First-principles data

Within HSE06 on r²SCAN+rVV10 geometries, a freestanding (010)-oriented Hf$_{0.5}$Zr$_{0.5}$O$_2$ thin film 2 cation layers thick, cut from the ferroelectric orthorhombic Pca2_1 phase (polarization along c, alternating Hf and Zr planes, 2 O per 27 Å² cell on each surface replaced by 2 F each) (remark: not checked against measurements; it may have no barrier to the lower form; only metastable; the k-mesh can miss a band edge) is found to have a mean IE of the two faces of 11.36 eV, an EA (average of both surfaces) of 4.42 eV and a calculated band gap (counting any surface states) of 6.93 eV. Within r²SCAN+rVV10, a freestanding (100)-oriented HfO$_2$ thin film 6 cation layers thick, cut from the ferroelectric orthorhombic Pca2_1 phase (polar along c, each face carrying 2 × 2 F in place of 2 O per 25 Å²) (remark: the same calculation in HSE06 missed its lab check; the k-mesh can miss a band edge) is found to have an ionisation potential from the bulk valence band maximum averaged over the two faces of 9.46 eV. a freestanding (011)-oriented ZrO$_2$ thin film 8 cation layers thick, cut from the ferroelectric orthorhombic Pca2_1 phase (polarization along c, HF adsorbed on both sides, 3 per side per 38 Å² surface cell) was studied in r²SCAN+rVV10 (remark: not checked against measurements; sensitive to the arrangement of H; the k-mesh can miss a band edge), where its ionization potential E$_{vac}$ − E$_{VBM}$ at the positively polarized surface equals 6.44 eV, its ionisation potential at the negatively polarised face equals 7.80 eV, its electron affinity of the positive polar surface equals 3.11 eV, its P− surface electron affinity equals 4.48 eV and its calculated band gap (counting any surface states) equals 3.32 eV. Within r²SCAN+rVV10, the 10-cation-layer brookite TiO$_2$(001) slab in vacuum (indexing cell: 9.2 × 5.4 × 5.1 Å, adsorbates: none) (remark: not checked against measurements; the k-mesh can miss a band edge) is found to have a mean IE of the two faces of 7.50 eV, an EA (average of both surfaces) of 4.75 eV and a calculated band gap (counting any surface states) of 2.75 eV.